Relaxed structures from a DFT study of interstitial Li at the As core of the 90° Shockley partial in BAs (F-43m)

They can include metastable forms and reference structures, such as a clean host or a free molecule. Learned potentials proposed many of the starting structures, and made any amorphous part.

The defect in the dipole's cell (As288B288Li, charge -3), relaxed in r2SCAN:
577
Lattice="16.5858 -16.6472 0.0114 18.557 16.6472 -0.0169 0 0 13.5337" pbc="T T T"
As 17.344 -14.209 0.035
B 19.251 -13.496 0.031
As 13.298 -11.454 0.025
As 19.16 -11.426 0.022
B 15.247 -10.741 0.024
B 21.073 -10.704 0.015
As 9.281 -8.687 0.019
As 15.208 -8.659 0.018
As 21.041 -8.653 0.012
B 11.257 -7.969 0.005
B 17.165 -7.965 0.017
As 17.181 -5.889 0.018
As 22.978 -5.928 0.003
B 24.915 -5.292 0.016
B 7.257 -5.173 0.012
B 13.264 -5.177 0.013
B 19.142 -5.2 0.015
As 24.947 -3.264 0.016
As 30.633 -3.191 0.015
As 7.193 -3.08 0.007
As 13.341 -3.089 0.014
As 19.225 -3.126 0.018
B 26.863 -2.604 0.012
B 3.221 -2.431 0.032
B 15.354 -2.415 0.017
B 21.189 -2.443 0.012
As 21.372 -0.368 0.009
As 32.338 -0.372 0.019
As 15.569 -0.339 0.031
B 17.552 0.349 0.02
B 30.371 0.269 0.047
As 23.71 2.339 -0.005
As 30.011 2.343 0.039
As 17.787 2.423 0.017
As 6.498 2.489 0.011
As 12.063 2.557 0.026
B 25.804 2.983 0.01
B 19.778 3.113 0.017
B 31.947 3.115 0.018
B 13.998 3.183 0.012
As 25.842 5.105 -0.005
As 14.075 5.235 0.006
As 19.885 5.19 0.012
B 27.834 5.834 0.016
B 16.019 5.911 0.008
B 21.87 5.871 0.014
As 16.05 7.972 0.006
As 21.903 7.957 0.008
B 12.194 8.649 -0.001
B 23.874 8.65 0.008
B 17.993 8.665 0.006
As 12.182 10.687 0.001
As 17.975 10.735 0.006
As 23.859 10.747 0.004
B 14.101 11.399 -0.003
B 19.916 11.432 0.006
As 19.843 13.508 0.011
B 15.942 14.186 0.003
As 3.01 -0.339 0.081
B 1.021 0.351 0.056
B 6.75 0.393 0.083
B 11.602 0.573 0.302
B 9.952 0.568 0.997
As 9.329 2.544 1.529
As 10.305 -3.008 1.594
B 7.367 5.973 1.645
As 14.421 -14.225 1.722
B 16.344 -13.505 1.722
As 16.246 -11.432 1.715
As 22.047 -11.395 1.697
B 12.261 -10.79 1.711
B 18.179 -10.731 1.712
As 12.24 -8.679 1.702
As 18.142 -8.659 1.708
As 23.935 -8.643 1.679
B 8.29 -7.969 1.709
B 14.214 -7.971 1.71
B 20.081 -7.96 1.704
B 25.878 -7.995 1.694
As 25.876 -5.967 1.699
As 14.231 -5.876 1.711
As 20.097 -5.896 1.705
As 8.291 -5.843 1.698
B 27.804 -5.293 1.704
B 16.212 -5.194 1.711
B 22.043 -5.216 1.698
B 10.281 -5.127 1.652
As 27.807 -3.259 1.707
As 4.248 -3.105 1.724
As 16.294 -3.113 1.716
As 22.115 -3.148 1.703
B 24.066 -2.494 1.704
B 29.699 -2.51 1.707
B 6.203 -2.366 1.734
B 12.385 -2.354 1.687
B 18.281 -2.426 1.712
As 29.398 -0.469 1.71
As 18.463 -0.35 1.721
As 24.204 -0.404 1.706
B 20.453 0.333 1.713
B 26.238 0.252 1.708
B 33.249 0.336 1.712
B 14.688 0.366 1.732
As 26.752 2.276 1.712
As 14.896 2.444 1.706
As 20.731 2.404 1.707
As 3.651 2.454 1.715
B 28.877 2.954 1.705
B 16.857 3.129 1.708
B 22.772 3.067 1.708
B 5.525 3.196 1.694
B 11.179 3.311 1.686
As 28.836 5.096 1.7
As 16.961 5.202 1.701
As 22.853 5.156 1.701
As 11.206 5.315 1.691
B 24.858 5.821 1.702
B 13.143 5.944 1.694
B 18.925 5.893 1.701
As 24.877 7.943 1.695
As 13.159 7.982 1.693
As 18.963 7.969 1.699
B 15.09 8.669 1.696
B 20.924 8.662 1.699
As 15.069 10.725 1.696
As 20.91 10.745 1.699
B 16.994 11.426 1.697
B 22.865 11.454 1.698
As 16.919 13.495 1.698
B 18.834 14.2 1.7
As 18.63 16.292 1.71
As 12.726 -0.282 1.772
B 3.982 0.374 1.781
As 6.045 -0.266 1.876
As 9.847 -0.236 3.032
B 9.405 -2.299 3.294
B 8.354 3.281 3.252
As 8.335 5.304 3.314
As 17.343 -14.208 3.414
B 19.25 -13.492 3.414
As 13.294 -11.457 3.4
As 19.16 -11.425 3.403
B 15.244 -10.743 3.403
B 21.077 -10.717 3.395
As 9.281 -8.692 3.395
As 15.209 -8.662 3.4
As 21.043 -8.66 3.393
B 11.251 -7.958 3.387
B 17.165 -7.967 3.399
B 22.973 -7.971 3.377
As 17.183 -5.891 3.399
As 22.978 -5.929 3.387
As 11.258 -5.838 3.371
B 24.916 -5.293 3.384
B 13.252 -5.161 3.402
B 19.143 -5.199 3.397
B 7.309 -5.113 3.399
As 24.947 -3.263 3.391
As 30.634 -3.188 3.401
As 13.308 -3.065 3.412
As 19.228 -3.126 3.399
As 7.3 -2.976 3.396
B 26.862 -2.598 3.401
B 3.202 -2.435 3.407
B 15.335 -2.408 3.411
B 21.191 -2.443 3.398
As 21.375 -0.368 3.409
As 32.338 -0.37 3.406
As 2.981 -0.341 3.425
B 23.35 0.276 3.43
B 30.37 0.275 3.373
B 1.007 0.351 3.409
B 11.788 0.397 3.446
B 17.538 0.351 3.425
As 23.719 2.339 3.418
As 30 2.349 3.383
As 17.787 2.425 3.401
As 12.026 2.485 3.375
As 6.476 2.558 3.399
B 25.822 2.982 3.422
B 13.974 3.147 3.394
B 19.779 3.115 3.395
B 31.94 3.113 3.386
As 25.846 5.104 3.406
As 14.063 5.214 3.387
As 19.889 5.193 3.391
B 27.84 5.829 3.387
B 16.011 5.898 3.391
B 21.877 5.876 3.389
B 10.254 5.975 3.375
As 10.255 7.999 3.382
As 16.044 7.964 3.388
As 21.912 7.967 3.387
B 12.196 8.654 3.384
B 17.989 8.66 3.39
B 23.89 8.667 3.385
As 12.184 10.69 3.385
As 17.97 10.732 3.389
As 23.887 10.78 3.384
B 14.103 11.403 3.393
B 19.909 11.429 3.389
As 19.832 13.504 3.39
B 15.944 14.189 3.392
As 26.669 -0.584 3.494
As 15.539 -0.332 3.45
B 6.933 0.563 3.701
B 8.575 0.56 4.408
As 9.193 2.526 4.93
As 10.292 -3.008 5.044
B 7.374 5.959 5.031
As 14.415 -14.229 5.101
B 16.34 -13.509 5.105
As 16.244 -11.436 5.096
As 22.043 -11.387 5.094
B 12.287 -10.755 5.087
B 18.177 -10.734 5.095
As 12.256 -8.661 5.079
As 18.139 -8.663 5.091
As 23.939 -8.648 5.064
B 8.288 -7.972 5.085
B 14.224 -7.961 5.088
B 20.077 -7.967 5.086
B 25.875 -7.981 5.08
As 25.871 -5.951 5.084
As 14.239 -5.875 5.087
As 20.091 -5.904 5.087
As 8.29 -5.849 5.085
B 27.808 -5.295 5.087
B 16.218 -5.193 5.09
B 22.033 -5.229 5.081
B 10.274 -5.129 5.068
As 27.794 -3.266 5.088
As 22.1 -3.173 5.086
As 4.228 -3.123 5.09
As 16.303 -3.116 5.093
B 24.04 -2.553 5.086
B 29.662 -2.499 5.09
B 6.162 -2.37 5.087
B 18.288 -2.426 5.091
B 12.336 -2.348 5.125
As 24.322 -0.531 5.085
As 18.48 -0.35 5.1
As 29.498 -0.41 5.089
B 20.451 0.338 5.091
B 27.55 0.283 5.089
B 33.271 0.336 5.098
B 3.856 0.369 5.13
As 26.996 2.319 5.081
As 14.88 2.443 5.096
As 20.721 2.409 5.088
As 3.645 2.459 5.095
B 16.852 3.124 5.09
B 22.742 3.084 5.083
B 28.966 3.071 5.078
B 5.527 3.215 5.096
B 11.13 3.183 5.062
As 11.178 5.242 5.063
As 16.959 5.2 5.084
As 22.844 5.167 5.082
As 28.886 5.157 5.069
B 24.846 5.843 5.077
B 13.122 5.91 5.076
B 18.925 5.889 5.083
As 13.147 7.962 5.075
As 18.962 7.965 5.081
As 24.872 7.953 5.076
B 15.084 8.653 5.079
B 20.922 8.656 5.08
As 15.068 10.711 5.079
As 20.905 10.738 5.078
B 16.993 11.424 5.081
B 22.858 11.441 5.076
As 16.924 13.495 5.082
B 18.843 14.2 5.085
As 18.659 16.295 5.096
As 5.806 -0.287 5.178
As 12.492 -0.257 5.248
B 14.569 0.373 5.154
As 8.68 -0.266 6.41
B 9.137 -2.33 6.668
As 26.663 -0.589 6.676
B 23.35 0.274 6.744
As 23.711 2.339 6.75
B 25.809 2.983 6.732
B 8.35 3.261 6.664
As 8.326 5.289 6.718
B 27.835 5.839 6.744
As 17.344 -14.209 6.8
B 19.251 -13.496 6.798
As 13.301 -11.452 6.779
As 19.16 -11.426 6.788
B 15.249 -10.74 6.787
B 21.073 -10.704 6.781
As 9.282 -8.685 6.775
As 15.209 -8.658 6.783
As 21.041 -8.653 6.778
B 11.258 -7.967 6.767
B 17.165 -7.965 6.784
B 22.972 -7.969 6.76
As 11.272 -5.859 6.752
As 17.182 -5.889 6.784
As 22.978 -5.928 6.77
B 24.916 -5.292 6.782
B 7.257 -5.173 6.776
B 13.264 -5.176 6.778
B 19.142 -5.2 6.781
As 24.947 -3.264 6.781
As 30.631 -3.188 6.78
As 7.193 -3.08 6.773
As 13.342 -3.088 6.781
As 19.225 -3.126 6.785
B 26.862 -2.6 6.774
B 3.221 -2.431 6.798
B 15.354 -2.415 6.783
B 21.189 -2.444 6.778
As 21.372 -0.369 6.774
As 32.338 -0.372 6.783
As 3.01 -0.338 6.847
As 15.569 -0.339 6.798
B 17.552 0.349 6.786
B 30.372 0.27 6.808
B 1.021 0.351 6.821
B 6.75 0.393 6.849
As 30.018 2.344 6.763
As 17.788 2.423 6.783
As 6.498 2.489 6.777
As 12.063 2.557 6.793
B 19.778 3.113 6.781
B 31.951 3.117 6.78
B 13.998 3.183 6.779
As 25.844 5.106 6.752
As 14.075 5.235 6.773
As 19.885 5.19 6.777
B 16.018 5.911 6.774
B 21.87 5.871 6.774
B 10.252 5.955 6.751
As 10.253 7.987 6.755
As 16.05 7.972 6.773
As 21.903 7.957 6.773
B 12.194 8.649 6.765
B 23.874 8.65 6.768
B 17.993 8.665 6.772
As 12.182 10.688 6.768
As 17.975 10.735 6.772
As 23.86 10.747 6.769
B 14.101 11.401 6.764
B 19.916 11.432 6.773
As 19.843 13.508 6.777
B 15.942 14.186 6.77
B 11.602 0.573 7.069
B 9.952 0.568 7.764
As 9.329 2.544 8.296
As 23.935 -8.643 8.446
B 10.282 -5.127 8.418
As 10.305 -3.007 8.36
As 26.713 2.243 8.434
B 28.926 2.941 8.423
As 28.865 5.138 8.416
B 24.849 5.827 8.449
B 7.367 5.973 8.412
As 14.426 -14.225 8.484
B 16.347 -13.504 8.488
As 16.247 -11.432 8.479
As 22.046 -11.395 8.464
B 12.287 -10.777 8.471
B 18.18 -10.731 8.478
As 12.247 -8.669 8.465
As 18.142 -8.659 8.474
B 8.289 -7.968 8.468
B 14.22 -7.967 8.476
B 20.081 -7.96 8.471
B 25.878 -7.995 8.461
As 25.876 -5.966 8.466
As 14.233 -5.873 8.477
As 20.096 -5.896 8.472
As 8.291 -5.841 8.463
B 27.804 -5.291 8.47
B 16.214 -5.193 8.477
B 22.042 -5.217 8.465
As 27.806 -3.256 8.471
As 22.114 -3.15 8.47
As 4.248 -3.106 8.49
As 16.295 -3.112 8.483
B 24.065 -2.498 8.47
B 29.698 -2.508 8.473
B 6.204 -2.367 8.501
B 12.386 -2.354 8.454
B 18.282 -2.426 8.479
As 29.396 -0.465 8.473
As 18.464 -0.35 8.488
As 24.197 -0.41 8.47
As 12.726 -0.282 8.539
B 26.229 0.227 8.47
B 20.454 0.333 8.478
B 33.25 0.335 8.477
B 3.982 0.374 8.548
B 14.688 0.366 8.499
As 14.896 2.444 8.473
As 20.73 2.403 8.471
As 3.651 2.453 8.482
B 16.858 3.129 8.474
B 22.771 3.067 8.464
B 5.525 3.196 8.461
B 11.179 3.311 8.453
As 16.962 5.202 8.467
As 22.847 5.157 8.463
As 11.206 5.315 8.458
B 13.143 5.944 8.461
B 18.925 5.893 8.467
As 24.875 7.948 8.458
As 13.159 7.982 8.46
As 18.963 7.969 8.465
B 15.09 8.669 8.463
B 20.924 8.662 8.464
As 15.069 10.725 8.462
As 20.91 10.745 8.466
B 16.994 11.426 8.463
B 22.866 11.453 8.464
As 16.92 13.494 8.463
B 18.835 14.199 8.466
As 18.632 16.291 8.476
As 6.045 -0.266 8.643
As 9.847 -0.236 9.799
B 8.353 3.281 10.019
B 22.973 -7.972 10.145
As 11.259 -5.835 10.138
B 9.406 -2.3 10.061
B 30.376 0.256 10.139
As 12.026 2.485 10.141
Li 27.859 3.674 10.137
As 8.335 5.304 10.081
B 10.254 5.975 10.142
As 10.255 7.999 10.149
As 17.344 -14.208 10.181
B 19.251 -13.492 10.181
As 13.3 -11.454 10.168
As 19.16 -11.425 10.17
B 15.249 -10.741 10.17
B 21.077 -10.717 10.162
As 9.282 -8.673 10.162
As 15.211 -8.66 10.167
As 21.043 -8.66 10.16
B 11.258 -7.956 10.154
B 17.166 -7.967 10.166
As 17.184 -5.891 10.166
As 22.978 -5.929 10.154
B 24.916 -5.293 10.151
B 13.254 -5.161 10.169
B 19.143 -5.199 10.164
B 7.309 -5.115 10.166
As 24.946 -3.264 10.159
As 30.634 -3.188 10.167
As 13.308 -3.064 10.179
As 19.228 -3.127 10.166
As 7.3 -2.976 10.163
B 26.862 -2.6 10.168
B 3.202 -2.435 10.174
B 15.336 -2.407 10.178
B 21.191 -2.444 10.165
As 21.372 -0.37 10.176
As 32.346 -0.374 10.173
As 2.982 -0.342 10.192
As 15.54 -0.332 10.217
B 23.349 0.269 10.199
B 1.007 0.351 10.176
B 11.788 0.397 10.213
B 17.539 0.351 10.192
As 23.695 2.334 10.185
As 30.043 2.326 10.151
As 17.788 2.425 10.168
As 6.476 2.558 10.166
B 25.772 2.956 10.187
B 13.974 3.147 10.161
B 19.78 3.115 10.162
B 31.963 3.118 10.155
As 25.802 5.13 10.172
As 14.063 5.214 10.153
As 19.888 5.193 10.158
B 16.011 5.898 10.158
B 21.876 5.877 10.156
B 27.848 5.867 10.152
As 16.045 7.964 10.154
As 21.911 7.968 10.154
B 12.195 8.655 10.151
B 17.989 8.659 10.156
B 23.889 8.667 10.151
As 12.184 10.691 10.151
As 17.97 10.731 10.155
As 23.887 10.78 10.151
B 14.103 11.403 10.159
B 19.909 11.428 10.156
As 19.832 13.504 10.157
B 15.946 14.185 10.159
As 26.663 -0.588 10.266
B 6.933 0.563 10.468
B 8.575 0.56 11.175
As 9.193 2.526 11.697
As 12.259 -8.656 11.85
As 23.938 -8.648 11.831
B 25.875 -7.981 11.847
B 22.033 -5.229 11.848
B 10.275 -5.129 11.836
As 10.292 -3.008 11.811
B 11.13 3.183 11.829
As 11.178 5.242 11.829
B 13.122 5.91 11.843
B 7.374 5.959 11.798
As 13.147 7.962 11.842
As 18.962 7.965 11.848
As 24.869 7.958 11.848
B 15.084 8.653 11.846
B 20.922 8.655 11.848
As 15.069 10.711 11.846
As 20.905 10.738 11.846
B 16.994 11.423 11.848
B 22.858 11.44 11.843
As 16.925 13.494 11.85
As 14.418 -14.23 11.875
B 16.342 -13.509 11.874
As 16.244 -11.435 11.866
As 22.043 -11.387 11.861
B 12.304 -10.75 11.859
B 18.177 -10.734 11.863
As 18.139 -8.663 11.859
B 8.287 -7.973 11.86
B 14.226 -7.96 11.857
B 20.077 -7.967 11.853
As 25.871 -5.952 11.851
As 14.24 -5.873 11.855
As 20.091 -5.904 11.855
As 8.291 -5.849 11.854
B 27.808 -5.296 11.854
B 16.219 -5.193 11.857
As 27.794 -3.267 11.856
As 22.1 -3.172 11.854
As 4.228 -3.124 11.857
As 16.304 -3.116 11.86
B 24.041 -2.553 11.855
B 29.664 -2.503 11.858
B 6.162 -2.371 11.854
B 18.289 -2.426 11.858
B 12.336 -2.348 11.893
As 24.322 -0.529 11.858
As 18.48 -0.351 11.867
As 29.503 -0.415 11.862
As 5.806 -0.287 11.945
B 20.451 0.338 11.86
B 27.555 0.259 11.865
B 33.272 0.335 11.866
B 3.856 0.369 11.897
B 14.569 0.373 11.921
As 26.966 2.273 11.91
As 14.88 2.443 11.863
As 20.72 2.409 11.857
As 3.645 2.459 11.863
B 16.853 3.124 11.857
B 22.741 3.085 11.859
B 28.986 3.052 11.89
B 5.527 3.215 11.863
As 16.96 5.2 11.851
As 22.838 5.168 11.853
As 28.902 5.181 11.879
B 24.836 5.849 11.863
B 18.925 5.889 11.851
B 18.843 14.2 11.852
As 18.66 16.294 11.864
As 12.492 -0.257 12.015
As 8.68 -0.266 13.177
B 9.137 -2.33 13.436
B 8.35 3.261 13.431
B 22.972 -7.969 13.527
As 11.272 -5.86 13.521
As 26.67 -0.594 13.461
B 23.349 0.275 13.517
As 8.326 5.289 13.485
B 10.252 5.955 13.518
As 10.253 7.987 13.522
